{"formula": "vanadium dioxide", "case": "(100) slab, thickness t ≈ 9 Å", "xc": "DFT (PBE)", "work function Φ [eV]": 5.7}